DFT results

## bare a-Al2O3, C atom (in C2H5O; bonded to 2 H, O and C) of reacted EtOH (split into C2H5O (on Al) and H (on O)), adsorbed at an areal density of 0.90/nm²
r2SCAN ΔSCF on r2SCAN+rVV10 geometries results
remark: not checked against measurements; one small patch, and a learned potential made the glass; other products may be lower
C 1s CLS relative to the free EtOH molecule, C bound to 2 H, O and C: -0.56 eV
initial-state part of the C 1s shift (relative to C bonded to 2 H, O and C in gaseous EtOH): 0.41 eV
final-state (screening) part of the C 1s shift (relative to C bonded to 2 H, O and C in gaseous EtOH): -0.97 eV

## Ru(0001) surface with a monolayer of hydrogen adsorbed at fcc hollow sites, C atom (in C4H9O; bonded to 2 H and 2 C; one of 2 alike) of reacted butanal (turned into C4H9O (with H from the slab, on Ru)), adsorbed at an areal density of 0.99/nm²
r2SCAN ΔSCF on r2SCAN+rVV10 geometries results
remark: not checked against measurements; other products may be lower; the hole is probably overscreened in this small cell
core-level C 1s binding-energy shift (relative to C bonded to 2 H and 2 C in gaseous butanal, a mean over 2 such atoms, after adding the adsorbate-free surface's work function): -1.37 eV
final-state (screening) part of the C 1s shift (relative to C bonded to 2 H and 2 C in gaseous butanal, a mean over 2 such atoms, after adding the adsorbate-free surface's work function): -1.62 eV

## OH-terminated α-cristobalite SiO2(101) bearing 4.9 single Si–OH groups per square nanometer, C atom (in C5H7CuO2; bonded to H and 2 C) of the adsorbed product of the step O-H* + Cu(acac)2 → O-Cu(acac)* + Hacac, adsorbed at an areal density of 0.61/nm²
HSE06 ΔSCF on r2SCAN+rVV10 geometries results
remark: not checked against measurements; the product may have lower forms
C 1s XPS peak shift in binding energy, referenced to C with 4 bonded H neighbours in CH4 vapour: -0.59 eV

## fluorinated anatase TiO2(101), with 5.2 terminal F and 5.2 bridging F per nm², C atom (bonded to H, O and 2 C) of intact adsorbed iPrOH, coverage 0.86 per nm²
r2SCAN ΔSCF on r2SCAN+rVV10 geometries results
remark: not checked against measurements
C 1s core-level shift (CLS) vs. C bonded to H, O and 2 C in gas-phase iPrOH: 0.59 eV
initial-state part of the C 1s shift (relative to C bonded to H, O and 2 C in gaseous iPrOH): 1.95 eV
final-state (screening) part of the C 1s shift (relative to C bonded to H, O and 2 C in gaseous iPrOH): -1.36 eV